| formula | space group | case | functional | remark | result |
|---|---|---|---|---|---|
| Ge2TeSe6 | C2/m | biaxial ε_∥ = +1.6%, (010) plane | r2SCAN | - | electronic density of states near the Fermi level (within about 0.2 eV) 0.141 states/eV per atom |
| cubic BaFeO3 | - | +2.4% [111] uniaxial strain | PBEsol | - | electronic density of states near the Fermi level (within about 0.2 eV) 0.232 states/eV per atom; degree of spin polarisation around E_F -19.23 %; largest local spin magnetic moment μ_spin 2.854 Bohr magnetons; strain energy per atom 5.707 meV/atom; uniaxial stress σ (positive in tension) 6.563 GPa |
| Co4CuAl5 | P4/mmm | - | r2SCAN | - | electronic density of states near the Fermi level (within about 0.2 eV) 0.367 states/eV per atom |
| BaVMnP2 | I-4m2 | (001) biaxial strain, ε_∥ = -2.25%, ε_⊥ = 0 | HSE06 | doubtful | electronic density of states near the Fermi level (within about 0.2 eV) 0.175 states/eV per atom; degree of spin polarisation around E_F -81.59 %; largest local spin magnetic moment μ_spin 3.681 Bohr magnetons |
| VMo2Si2C5 | P3m1 | - | r2SCAN | - | electronic density of states near the Fermi level (within about 0.2 eV) 0.518 states/eV per atom |
| RbPtF6 | R-3m | - | optPBE-vdW | - | electronic density of states near the Fermi level (within about 0.2 eV) 1.493 states/eV per atom |
| Fe3AlN4 | R3m | biaxial ε_∥ = -1.2%, (0001) plane | LDA | - | electronic density of states near the Fermi level (within about 0.2 eV) 0.672 states/eV per atom; largest local spin magnetic moment μ_spin 0.000 Bohr magnetons |
| Pd2Cd | C2/m | - | HSE06 | - | electronic density of states near the Fermi level (within about 0.2 eV) 0.226 states/eV per atom |
| Ta2IrAl5 | C2/m | +3.6% [010] uniaxial strain | r2SCAN+SOC | - | electronic density of states near the Fermi level (within about 0.2 eV) 0.498 states/eV per atom |
| Ba4PtLi | C2/m | - | r2SCAN+rVV10 | - | electronic density of states near the Fermi level (within about 0.2 eV) 0.843 states/eV per atom |
| RhCu3 | I4/mmm | - | r2SCAN | - | electronic density of states near the Fermi level (within about 0.2 eV) 0.589 states/eV per atom; average v_F 2.278 10⁵ m/s |
| CaPdPO6 | P312 | biaxial ε_∥ = -2.4%, (0001) plane | PBEsol | doubtful: the average over energy may be far from the value at the Fermi level itself, and can even change the other way | electronic density of states near the Fermi level (within about 0.2 eV) 0.676 states/eV per atom |